Computed values

Calculations on S on O's site near the interface of amorphous HfO2 on monolayer WS2 (0.7 Å into the amorphous HfO2 from interface 1, at a site bonded to 2 Hf) with HISS (remark: one site in one model; not converged with the cell's size; the same calculation in HSE06 missed its lab check) yield a defect level (+2/0) above the valence band edge of monolayer WS2 of 0.82 eV.